Computed values

r2SCAN run on Ge2SiN4 (Imma), -2.25% (001) biaxial strain finished: volume = 9.1 Å3/atom